Compound & Space group & Case & Functional & Result \\
\hline
Ca3Ga2N4 & C2/m & at 300 K & r2SCAN & lattice component of thermal conductivity (κ$_l$) 9.9 W/(m K); isotope-pure lattice thermal conductivity (LTC) 10 W/(m K); lattice thermal conductivity at a grain size of 100 nm 6.2 W/(m K); lattice thermal diffusivity α$_L$ 4.3 mm²/s; volumetric heat capacity at constant volume 2.31 MJ/(m³ K); mode-heat-capacity-weighted average anharmonic linewidth as a percentage of frequency 1.6 \\
PtS & P4$_2$/m & - & r2SCAN & dE_g/dT at room temperature -0.17 meV/K; zero-point renormalization of the band gap -31 meV; vibrational correction to the energy gap at room temperature including zero-point motion -66 meV; change in band gap from 0 to 300 K -35 meV; orientationally averaged clamped-ion permittivity 15.80 \\
SnScF$_7$ & P2$_1$ & - & r2SCAN & highest linear electro-optical (Pockels) coefficient 0.61 pm/V; maximum n³r 2.17 pm/V; max. EO figure of merit n³r/ε$_r$ (ε$_r$ parallel to the field) 0.27 pm/V \\
Sc$_2$MnNiO$_6$ & P2$_1$/c & - & r2SCAN+U and HSE06 & highest infrared-active longitudinal optical mode frequency 760 1/cm \\